Calculated properties

Calculations on the etch step (*N)2(*NH)SiH + HF(g) → (*N)2SiHF···*NH2 (HF adding across the Si-N back bond (to *NH)) on β-Si3N4(0001) with 6.0 Si-H and 6.0 NH per nm² (1.50 nm² cell) with transition-state theory on RPBE//r2SCAN+rVV10 (remark: r2SCAN+rVV10 missed its lab check on barriers) yield a log10 of the rate of crossing the barrier in s⁻¹ (from the gas at 1 Torr, per free site, 25 °C) of -16.2, a log10 of the rate of crossing the barrier in s⁻¹ (from the gas at 1 Torr, per free site, 250 °C) of -8.3 and a log10 of the rate of crossing the barrier in s⁻¹ (from the gas at 1 Torr, per free site, 600 °C) of -4.0. Calculations on the ligand transfer F* + Zn(CH3)2 → CH3* + ZnF(CH3), which hands CH3 to a top Zr atom (originally bonded to 6 F) on (-111)-oriented β-ZrF₄ surface (surface unit cell of 1.80 nm²) with transition-state theory on ωB97M-V//r2SCAN+rVV10 (remark: r2SCAN+rVV10 missed its lab check on barriers; the products lie above the transition state) yield a log10 of the rate of crossing the barrier in s⁻¹ (from the gas at 1 Torr, per free site, 150 °C) of -1.8, a log10 of the rate of crossing the barrier in s⁻¹ (from the gas at 1 Torr, per free site, 250 °C) of -1.2, a log10 of the rate of crossing the barrier in s⁻¹ (from the gas at 1 Torr, per free site, 350 °C) of -0.8, a log10 of the rate constant of crossing the barrier in s⁻¹ (from the adsorbed state, 150 °C) of 3.1, a log10 of the rate constant of crossing the barrier in s⁻¹ (from the adsorbed state, 250 °C) of 4.7 and a log10 of the rate constant of crossing the barrier in s⁻¹ (from the adsorbed state, 350 °C) of 5.8. With transition-state theory on rev-vdW-DF2//r2SCAN+rVV10, we obtain for the reaction H2O(g) → OH* + H* (dissociative adsorption; OH goes to the Ga atom and H to the P atom) at two bonded surface atoms (bare Ga and bare P) on bare GaP(110) (1.25 nm² surface cell) (remark: r2SCAN+rVV10 missed its lab check on barriers) a log10 of the rate of crossing the barrier in s⁻¹ (from the gas at 1 Torr, per free site, 400 °C) of -0.9, a log10 of the rate of crossing the barrier in s⁻¹ (from the gas at 1 Torr, per free site, 550 °C) of -0.3, a log10 of the rate of crossing the barrier in s⁻¹ (from the gas at 1 Torr, per free site, 700 °C) of 0.2, a log10 of the rate constant of crossing the barrier in s⁻¹ (from the adsorbed state, 400 °C) of 3.2, a log10 of the rate constant of crossing the barrier in s⁻¹ (from the adsorbed state, 550 °C) of 5.1 and a log10 of the rate constant of crossing the barrier in s⁻¹ (from the adsorbed state, 700 °C) of 6.3. With transition-state theory on HSE06-D3(BJ)//r2SCAN+rVV10 with a ωB97M-V cluster correction, we obtain for the etch step (*Ge)Ge(OH)3 + H2O(g) → *GeH + Ge(OH)4(g) (H2O breaking the last Ge-Ge back bond; once the site has reacted with 2 H2O) on Ge(111), with one H on each top Ge atom (1.25 nm² cell) (remark: r2SCAN+rVV10 missed its lab check on barriers) a log10 of the rate of crossing the barrier in s⁻¹ (from the gas at 1 Torr, per free site, 25 °C) of -20.4, a log10 of the rate of crossing the barrier in s⁻¹ (from the gas at 1 Torr, per free site, 250 °C) of -10.9, a log10 of the rate of crossing the barrier in s⁻¹ (from the gas at 1 Torr, per free site, 600 °C) of -5.8, a log10 of the rate constant of crossing the barrier in s⁻¹ (from the adsorbed state, 25 °C) of -16.6, a log10 of the rate constant of crossing the barrier in s⁻¹ (from the adsorbed state, 250 °C) of -4.4 and a log10 of the rate constant of crossing the barrier in s⁻¹ (from the adsorbed state, 600 °C) of 2.0. With transition-state theory on HSE06-D3(BJ)//r2SCAN+rVV10, we obtain for the etch step *YF3 + HF(g) → *YF3-F + H (on 1 O), where F is shared with Y (HF splitting its H-F bond) on fluorinated (111) surface of bixbyite Y₂O₃ (9.3 F per nm²) (1.94 nm² supercell) (remark: not checked against measurements; the surface has many forms, and lower ones may exist) a log10 of the rate of crossing the barrier in s⁻¹ (from the gas at 1 Torr, per free site, 250 °C) of 0.1, a log10 of the rate of crossing the barrier in s⁻¹ (from the gas at 1 Torr, per free site, 600 °C) of 1.2, a log10 of the rate constant of crossing the barrier in s⁻¹ (from the adsorbed state, 25 °C) of -5.0, a log10 of the rate constant of crossing the barrier in s⁻¹ (from the adsorbed state, 250 °C) of 2.7 and a log10 of the rate constant of crossing the barrier in s⁻¹ (from the adsorbed state, 600 °C) of 6.8. Calculations on the reaction O-SiHMe2* + O3 → O-SiHMe(OOOMe)* (oxidant's insertion; following O-H* + SiH2Me2 → O-SiHMe2* + H2; the grafted Si is bonded to one O of the surface) on hydroxylated α-cristobalite SiO₂(101) with 4.9 single silanols per nm² (surface cell area 1.63 nm²) with transition-state theory on ωB97M-V//r2SCAN+rVV10 (remark: not checked against measurements; a lower path may exist; a spin crossing wasn't calculated; one determinant describes ozone poorly; other bonds change too) yield a log10 of the rate of crossing the barrier in s⁻¹ (from the gas at 1 Torr, per free site, 100 °C) of -11.4, a log10 of the rate of crossing the barrier in s⁻¹ (from the gas at 1 Torr, per free site, 200 °C) of -8.6, a log10 of the rate of crossing the barrier in s⁻¹ (from the gas at 1 Torr, per free site, 300 °C) of -6.7, a log10 of the rate of crossing the barrier in s⁻¹ (from the gas at 1 Torr, per free site, 400 °C) of -5.4, a log10 of the rate constant of crossing the barrier in s⁻¹ (from the adsorbed state, 100 °C) of -5.2 and a log10 of the rate constant of crossing the barrier in s⁻¹ (from the adsorbed state, 200 °C) of -1.7. With transition-state theory on RPBE//r2SCAN+rVV10, we obtain for the reaction Zn(CH3)2(g) → ZnCH3* + CH3* (dissociative adsorption; ZnCH3 goes to the P atom and CH3 to the In atom) at two top atoms that face each other across a trough (bare In and bare P) on clean InP (110) (surface cell area 1.47 nm²) (remark: r2SCAN+rVV10 missed its lab check on barriers) a log10 of the rate of crossing the barrier in s⁻¹ (from the gas at 1 Torr, per free site, 550 °C) of 0.5 and a log10 of the rate of crossing the barrier in s⁻¹ (from the gas at 1 Torr, per free site, 700 °C) of 0.8. Calculations on the reaction O-InMe(dmp)* + H2O → O-In(OH)(dmp)* + CH4 (co-reactant's ligand exchange; following O-H* + InMe2(dmp) → O-InMe(dmp)* + CH4; the grafted In is bonded to two OH of the surface; dmp = 3-dimethylaminopropyl) on hydroxylated β-Ga₂O₃(010) with 5.8 terminal and 5.8 bridging OH/nm² (surface cell area 1.37 nm²) with transition-state theory on RPBE//r2SCAN+rVV10 (remark: r2SCAN+rVV10 missed its lab check on barriers; a higher saddle may lie on the way; the barrier may be largely the molecule's release from another site) yield a log10 of the rate of crossing the barrier in s⁻¹ (from the gas at 1 Torr, per free site, 100 °C) of -17.0, a log10 of the rate of crossing the barrier in s⁻¹ (from the gas at 1 Torr, per free site, 200 °C) of -13.2, a log10 of the rate of crossing the barrier in s⁻¹ (from the gas at 1 Torr, per free site, 300 °C) of -10.7 and a log10 of the rate of crossing the barrier in s⁻¹ (from the gas at 1 Torr, per free site, 400 °C) of -8.9. Calculations on the reaction H(g) + CH3* → CH4(g) (abstraction by a radical) at a surface C atom at a step's edge on otherwise hydrogen-terminated 4H-SiC(0001) surface with steps one bilayer high (next to an H-covered C atom, in-plane cell area 2.62 nm²) with transition-state theory on RPBE//r2SCAN+rVV10 (remark: r2SCAN+rVV10 missed its lab check on barriers) yield a log10 of the rate of crossing the barrier in s⁻¹ (from the gas at 1 Torr, per free site, 1100 °C) of 1.9, a log10 of the rate of crossing the barrier in s⁻¹ (from the gas at 1 Torr, per free site, 1350 °C) of 2.4 and a log10 of the rate of crossing the barrier in s⁻¹ (from the gas at 1 Torr, per free site, 1600 °C) of 2.9. With transition-state theory on rev-vdW-DF2//r2SCAN+rVV10, we obtain for the ligand transfer O* + WOF4 → O-WOF3* + F*, which hands F to a top Mo atom (originally bonded to 6 O) on bare (010) face of alpha-phase MoO₃ (surface unit cell of 1.29 nm²) (remark: not checked against measurements; a higher saddle may lie on the way; a lower path may exist; the slab may be too thin) a log10 of the rate of crossing the barrier in s⁻¹ (from the gas at 1 Torr, per free site, 150 °C) of -8.8, a log10 of the rate of crossing the barrier in s⁻¹ (from the gas at 1 Torr, per free site, 250 °C) of -7.1, a log10 of the rate of crossing the barrier in s⁻¹ (from the gas at 1 Torr, per free site, 350 °C) of -6.0, a log10 of the rate constant of crossing the barrier in s⁻¹ (from the adsorbed state, 150 °C) of -1.3, a log10 of the rate constant of crossing the barrier in s⁻¹ (from the adsorbed state, 250 °C) of 1.3 and a log10 of the rate constant of crossing the barrier in s⁻¹ (from the adsorbed state, 350 °C) of 3.0. Calculations on the reaction H(g) + SiH2Cl* → SiH2* + HCl(g) (abstraction by a radical) at a surface C atom on otherwise H-covered diamond(001)-2×1 (next to an H-covered C atom, in-plane cell area 1.01 nm²) with transition-state theory on ωB97M-V//r2SCAN+rVV10 (remark: r2SCAN+rVV10 missed its lab check on barriers) yield a log10 of the rate of crossing the barrier in s⁻¹ (from the gas at 1 Torr, per free site, 700 °C) of 1.0, a log10 of the rate of crossing the barrier in s⁻¹ (from the gas at 1 Torr, per free site, 900 °C) of 1.8 and a log10 of the rate of crossing the barrier in s⁻¹ (from the gas at 1 Torr, per free site, 1100 °C) of 2.4. With transition-state theory on RPBE//r2SCAN+rVV10, we obtain for the etch step (*Si)2(*SiBr)SiBr + MeOH(g) → (*Si)2(*SiBr)Si(OCH3) + HBr(g) (MeOH replacing Br) on (2×1)-reconstructed Si(100) surface with each dimer atom capped by a single Br (1.18 nm² supercell) (remark: r2SCAN+rVV10 missed its lab check on barriers) a log10 of the rate of crossing the barrier in s⁻¹ (from the gas at 1 Torr, per free site, 25 °C) of -30.9, a log10 of the rate of crossing the barrier in s⁻¹ (from the gas at 1 Torr, per free site, 250 °C) of -17.4 and a log10 of the rate of crossing the barrier in s⁻¹ (from the gas at 1 Torr, per free site, 600 °C) of -10.1. Calculations on the reaction SiH2Cl2(g) + H* → SiHCl2* + H2(g) (exchange with a surface group; the two bonds swap partners) at a surface Sn atom next to Ge on Ge(001)-2x1:H (surface cell area 2.56 nm²) with transition-state theory on ωB97M-V//r2SCAN+rVV10 with a CCSD(T) cluster correction (remark: not checked against measurements; a lower path may exist) yield a log10 of the rate of crossing the barrier in s⁻¹ (from the gas at 1 Torr, per free site, 300 °C) of -17.4, a log10 of the rate of crossing the barrier in s⁻¹ (from the gas at 1 Torr, per free site, 400 °C) of -14.5, a log10 of the rate of crossing the barrier in s⁻¹ (from the gas at 1 Torr, per free site, 500 °C) of -12.3, a log10 of the rate constant of crossing the barrier in s⁻¹ (from the adsorbed state, 300 °C) of -9.0, a log10 of the rate constant of crossing the barrier in s⁻¹ (from the adsorbed state, 400 °C) of -5.8 and a log10 of the rate constant of crossing the barrier in s⁻¹ (from the adsorbed state, 500 °C) of -3.4. With transition-state theory on rev-vdW-DF2//r2SCAN+rVV10, we obtain for the ligand transfer F* + SiHCl(CH3)2 → Cl* + SiHF(CH3)2, which hands Cl to a top Pb atom (originally bonded to 7 F) on (111)-oriented β-PbF₂ surface (surface unit cell of 1.35 nm²) (remark: r2SCAN+rVV10 missed its lab check on barriers) a log10 of the rate of crossing the barrier in s⁻¹ (from the gas at 1 Torr, per free site, 150 °C) of -2.0, a log10 of the rate of crossing the barrier in s⁻¹ (from the gas at 1 Torr, per free site, 250 °C) of -1.6, a log10 of the rate of crossing the barrier in s⁻¹ (from the gas at 1 Torr, per free site, 350 °C) of -1.3, a log10 of the rate constant of crossing the barrier in s⁻¹ (from the adsorbed state, 150 °C) of 6.1, a log10 of the rate constant of crossing the barrier in s⁻¹ (from the adsorbed state, 250 °C) of 7.2 and a log10 of the rate constant of crossing the barrier in s⁻¹ (from the adsorbed state, 350 °C) of 7.9. With transition-state theory on HSE06-D3(BJ)//r2SCAN+rVV10, we obtain for the reaction O-SnCl3* + H2O → O-SnCl2(OH)* + HCl (co-reactant's ligand exchange; following O-H* + SnCl4 → O-SnCl3* + HCl; the grafted Sn is bonded to one O and one OH of the surface) on hydroxylated rutile SnO₂(110) with 4.7 on-top OH and 4.7 bridging OH per square nanometre (surface cell area 1.29 nm²) (remark: r2SCAN+rVV10 missed its lab check on barriers; sensitive to the slab's thickness; the products lie above the transition state) a log10 of the rate of crossing the barrier in s⁻¹ (from the gas at 1 Torr, per free site, 100 °C) of -3.7, a log10 of the rate of crossing the barrier in s⁻¹ (from the gas at 1 Torr, per free site, 200 °C) of -2.6, a log10 of the rate of crossing the barrier in s⁻¹ (from the gas at 1 Torr, per free site, 300 °C) of -1.8, a log10 of the rate of crossing the barrier in s⁻¹ (from the gas at 1 Torr, per free site, 400 °C) of -1.3, a log10 of the rate constant of crossing the barrier in s⁻¹ (from the adsorbed state, 100 °C) of 0.4 and a log10 of the rate constant of crossing the barrier in s⁻¹ (from the adsorbed state, 200 °C) of 3.1. With transition-state theory on rev-vdW-DF2//r2SCAN+rVV10, we obtain for the etch step ClF3(g) → ClF2 (near the surface, with no covalent bond to it) + F (on 1 Se), where the ClF2 is held as an anion (ClF3 breaking its Cl-F bond) on monolayer WSe2 (1.51 nm² supercell) (remark: not checked against measurements) a log10 of the rate of crossing the barrier in s⁻¹ (from the gas at 1 Torr, per free site, 600 °C) of 4.5, a log10 of the rate constant of crossing the barrier in s⁻¹ (from the adsorbed state, 25 °C) of 11.0, a log10 of the rate constant of crossing the barrier in s⁻¹ (from the adsorbed state, 250 °C) of 11.7 and a log10 of the rate constant of crossing the barrier in s⁻¹ (from the adsorbed state, 600 °C) of 12.1. Calculations on the reaction H2S(g) → SH* + H* (dissociative adsorption; SH goes to the Ga atom and H to the Sb atom) at two bonded surface atoms (bare Ga and bare Sb) on clean GaSb (110) (surface cell area 1.58 nm²) with transition-state theory on HSE06-D3(BJ)//r2SCAN+rVV10 (remark: r2SCAN+rVV10 missed its lab check on barriers) yield a log10 of the rate of crossing the barrier in s⁻¹ (from the gas at 1 Torr, per free site, 400 °C) of 0.5, a log10 of the rate of crossing the barrier in s⁻¹ (from the gas at 1 Torr, per free site, 550 °C) of 0.9, a log10 of the rate of crossing the barrier in s⁻¹ (from the gas at 1 Torr, per free site, 700 °C) of 1.2, a log10 of the rate constant of crossing the barrier in s⁻¹ (from the adsorbed state, 400 °C) of 4.9, a log10 of the rate constant of crossing the barrier in s⁻¹ (from the adsorbed state, 550 °C) of 6.4 and a log10 of the rate constant of crossing the barrier in s⁻¹ (from the adsorbed state, 700 °C) of 7.4. With transition-state theory on ωB97M-V//r2SCAN+rVV10, we obtain for the ligand transfer F* + GeCl4 → Cl* + GeFCl3, which hands Cl to the added Al atom (originally bonded to 5 F) on α-AlF₃(01-12) with a single AlF₃ ad-unit (surface unit cell of 1.92 nm²) (remark: r2SCAN+rVV10 missed its lab check on barriers; a higher saddle may lie on the way; a lower path may exist; the barrier may be largely the molecule's release from another site; the products lie above the transition state) a log10 of the rate of crossing the barrier in s⁻¹ (from the gas at 1 Torr, per free site, 150 °C) of -6.5, a log10 of the rate of crossing the barrier in s⁻¹ (from the gas at 1 Torr, per free site, 250 °C) of -4.9, a log10 of the rate of crossing the barrier in s⁻¹ (from the gas at 1 Torr, per free site, 350 °C) of -3.7, a log10 of the rate constant of crossing the barrier in s⁻¹ (from the adsorbed state, 150 °C) of -2.6, a log10 of the rate constant of crossing the barrier in s⁻¹ (from the adsorbed state, 250 °C) of 0.5 and a log10 of the rate constant of crossing the barrier in s⁻¹ (from the adsorbed state, 350 °C) of 2.6. With transition-state theory on RPBE//r2SCAN+rVV10, we obtain for the etch step *GaCl + HCl(g) → *GaCl-Cl + H (on 1 As), where Cl is shared with In (HCl splitting its H-Cl bond; once the site has reacted with 1 HCl) on bare In₀.₅Ga₀.₅As(110) slab (1.46 nm² supercell) (remark: not checked against measurements; a barrierless path may exist; the alloy is an ordered stand-in; the molecule first splits at other atoms) a log10 of the rate of crossing the barrier in s⁻¹ (from the gas at 1 Torr, per free site, 600 °C) of 1.5, a log10 of the rate constant of crossing the barrier in s⁻¹ (from an intermediate, 25 °C) of 3.5, a log10 of the rate constant of crossing the barrier in s⁻¹ (from an intermediate, 250 °C) of 7.4 and a log10 of the rate constant of crossing the barrier in s⁻¹ (from an intermediate, 600 °C) of 9.5. Calculations on the reaction PH3(g) + CH3* → PH2* + CH4(g) (exchange with a surface group; the molecule's H atom bonds to the surface group's C atom, and the rest of the molecule stays on the surface) at a surface Ga atom at the trench's edge on β2(2×4) reconstruction of otherwise bare GaAs(001) (next to an H-covered As atom, in-plane cell area 2.55 nm²) with transition-state theory on HSE06-D3(BJ)//r2SCAN+rVV10 (remark: not checked against measurements) yield a log10 of the rate of crossing the barrier in s⁻¹ (from the gas at 1 Torr, per free site, 400 °C) of -1.5, a log10 of the rate of crossing the barrier in s⁻¹ (from the gas at 1 Torr, per free site, 550 °C) of -0.8, a log10 of the rate of crossing the barrier in s⁻¹ (from the gas at 1 Torr, per free site, 700 °C) of -0.3, a log10 of the rate constant of crossing the barrier in s⁻¹ (from the adsorbed state, 400 °C) of 2.4, a log10 of the rate constant of crossing the barrier in s⁻¹ (from the adsorbed state, 550 °C) of 4.2 and a log10 of the rate constant of crossing the barrier in s⁻¹ (from the adsorbed state, 700 °C) of 5.4. With transition-state theory on ωB97M-V//r2SCAN+rVV10, we obtain for the ligand transfer Cl* + Zn(CH3)2 → CH3* + ZnCl(CH3), which hands CH3 to a top Hf atom (originally bonded to 4 O and 3 Cl) on chlorinated m-HfO₂(-111), Cl areal density 9.2 × 10¹⁴ cm⁻² (surface unit cell of 1.31 nm²) (remark: r2SCAN+rVV10 missed its lab check on barriers; includes the strain of a crowded layer; the products lie above the transition state) a log10 of the rate of crossing the barrier in s⁻¹ (from the gas at 1 Torr, per free site, 150 °C) of -6.9, a log10 of the rate of crossing the barrier in s⁻¹ (from the gas at 1 Torr, per free site, 250 °C) of -5.4, a log10 of the rate of crossing the barrier in s⁻¹ (from the gas at 1 Torr, per free site, 350 °C) of -4.4, a log10 of the rate constant of crossing the barrier in s⁻¹ (from the adsorbed state, 150 °C) of -0.2, a log10 of the rate constant of crossing the barrier in s⁻¹ (from the adsorbed state, 250 °C) of 2.0 and a log10 of the rate constant of crossing the barrier in s⁻¹ (from the adsorbed state, 350 °C) of 3.5. Calculations on the etch step H2O2(g) → H2O (near the surface, with no covalent bond to it) + O (on the site's neighbour Ge and a further Ge), with the surface's Ge-Ge parted (the first reaction of H2O2 near the Si-Ge back bond of (*Ge)(*GeH)(*Si)SiH) on H-covered Si₀.₅Ge₀.₅(100) surface (2×1, 1 H on each dimer atom) (near the site: one Ge that starts bonded to Si at 2.40, Ge at 2.43, Ge at 2.45 and Ge at 2.45 Å, 1.22 nm² cell) with transition-state theory on HSE06-D3(BJ)//r2SCAN+rVV10 (remark: r2SCAN+rVV10 missed its lab check on barriers; another bond may react more easily; one random arrangement of the alloy) yield a log10 of the rate of crossing the barrier in s⁻¹ (from the gas at 1 Torr, per free site, 25 °C) of -12.2, a log10 of the rate of crossing the barrier in s⁻¹ (from the gas at 1 Torr, per free site, 250 °C) of -5.6, a log10 of the rate of crossing the barrier in s⁻¹ (from the gas at 1 Torr, per free site, 600 °C) of -1.9, a log10 of the rate constant of crossing the barrier in s⁻¹ (from the adsorbed state, 25 °C) of -6.5, a log10 of the rate constant of crossing the barrier in s⁻¹ (from the adsorbed state, 250 °C) of 1.7 and a log10 of the rate constant of crossing the barrier in s⁻¹ (from the adsorbed state, 600 °C) of 6.1. Calculations on the reaction SiH4(g) + H* → SiH3* + H2(g) (exchange with a surface group; the molecule's H atom bonds to the surface group's H atom, and the rest of the molecule stays on the surface) at a surface P atom on H-capped In₀.₅Ga₀.₅P(001)-2×2 (one H per dimer, 1.28 nm² cell) with transition-state theory on RPBE//r2SCAN+rVV10 (remark: not checked against measurements; one random arrangement of the alloy) yield a log10 of the rate of crossing the barrier in s⁻¹ (from the gas at 1 Torr, per free site, 400 °C) of -7.0, a log10 of the rate of crossing the barrier in s⁻¹ (from the gas at 1 Torr, per free site, 550 °C) of -5.1 and a log10 of the rate of crossing the barrier in s⁻¹ (from the gas at 1 Torr, per free site, 700 °C) of -3.7. With transition-state theory on rev-vdW-DF2//r2SCAN+rVV10, we obtain for the reaction C3H8(g) → CH(CH3)2* + H* (dissociative adsorption; CH(CH3)2 goes to the In adatom and H to the N rest atom) at an adatom and the nearest rest atom (bare In and bare N) on 2×2 In adatom structure of clean InN(000-1) (surface cell area 1.30 nm²) (remark: r2SCAN+rVV10 missed its lab check on barriers; a spin crossing wasn't calculated) a log10 of the rate of crossing the barrier in s⁻¹ (from the gas at 1 Torr, per free site, 400 °C) of 2.3, a log10 of the rate of crossing the barrier in s⁻¹ (from the gas at 1 Torr, per free site, 550 °C) of 2.5, a log10 of the rate of crossing the barrier in s⁻¹ (from the gas at 1 Torr, per free site, 700 °C) of 2.6, a log10 of the rate constant of crossing the barrier in s⁻¹ (from the adsorbed state, 400 °C) of 10.9, a log10 of the rate constant of crossing the barrier in s⁻¹ (from the adsorbed state, 550 °C) of 11.4 and a log10 of the rate constant of crossing the barrier in s⁻¹ (from the adsorbed state, 700 °C) of 11.7. Calculations on the reaction NH2N(CH3)2(g) → NH2* + N(CH3)2* (dissociative adsorption; NH2 goes to the N rest atom and N(CH3)2 to the Ga adatom) at an adatom and the nearest rest atom (bare Ga and bare N) on 2×2 Ga adatom structure of clean GaN(000-1) (surface cell area 1.05 nm²) with transition-state theory on RPBE//r2SCAN+rVV10 (remark: r2SCAN+rVV10 missed its lab check on barriers) yield a log10 of the rate of crossing the barrier in s⁻¹ (from the gas at 1 Torr, per free site, 700 °C) of -1.3, a log10 of the rate of crossing the barrier in s⁻¹ (from the gas at 1 Torr, per free site, 900 °C) of -0.9, a log10 of the rate of crossing the barrier in s⁻¹ (from the gas at 1 Torr, per free site, 1100 °C) of -0.5, a log10 of the rate constant of crossing the barrier in s⁻¹ (from the adsorbed state, 700 °C) of 5.9, a log10 of the rate constant of crossing the barrier in s⁻¹ (from the adsorbed state, 900 °C) of 7.1 and a log10 of the rate constant of crossing the barrier in s⁻¹ (from the adsorbed state, 1100 °C) of 7.9. With transition-state theory on ωB97M-V//r2SCAN+rVV10, we obtain for the reaction GeH4(g) → GeH3* + H* (dissociative adsorption; GeH3 goes to the N atom and H to the Al atom) at two bonded surface atoms (bare Al and bare N) on clean AlN (10-10) (surface cell area 1.23 nm²) (remark: r2SCAN+rVV10 missed its lab check on barriers) a log10 of the rate of crossing the barrier in s⁻¹ (from the gas at 1 Torr, per free site, 1100 °C) of 3.2, a log10 of the rate of crossing the barrier in s⁻¹ (from the gas at 1 Torr, per free site, 1350 °C) of 3.2, a log10 of the rate of crossing the barrier in s⁻¹ (from the gas at 1 Torr, per free site, 1600 °C) of 3.2, a log10 of the rate constant of crossing the barrier in s⁻¹ (from the adsorbed state, 1100 °C) of 10.6, a log10 of the rate constant of crossing the barrier in s⁻¹ (from the adsorbed state, 1350 °C) of 10.8 and a log10 of the rate constant of crossing the barrier in s⁻¹ (from the adsorbed state, 1600 °C) of 10.9. Calculations on the reaction O-Zr(OtBu)3* + H2O → O-Zr(OH)(OtBu)2* + tBuOH (co-reactant's ligand exchange; following O-H* + Zr(OtBu)4 → O-Zr(OtBu)3* + tBuOH; the grafted Zr is bonded to two O of the surface) on (-111) surface of monoclinic ZrO₂, hydroxylated with 4.5 bridging OH per nm² (1.33 nm² surface cell) with transition-state theory on rev-vdW-DF2//r2SCAN+rVV10 (remark: r2SCAN+rVV10 missed its lab check on barriers; a higher saddle may lie on the way; the barrier may be largely the molecule's release from another site) yield a log10 of the rate of crossing the barrier in s⁻¹ (from the gas at 1 Torr, per free site, 200 °C) of 3.0, a log10 of the rate of crossing the barrier in s⁻¹ (from the gas at 1 Torr, per free site, 300 °C) of 2.8, a log10 of the rate of crossing the barrier in s⁻¹ (from the gas at 1 Torr, per free site, 400 °C) of 2.6, a log10 of the rate constant of crossing the barrier in s⁻¹ (from the adsorbed state, 100 °C) of 0.6, a log10 of the rate constant of crossing the barrier in s⁻¹ (from the adsorbed state, 200 °C) of 3.1 and a log10 of the rate constant of crossing the barrier in s⁻¹ (from the adsorbed state, 300 °C) of 4.8.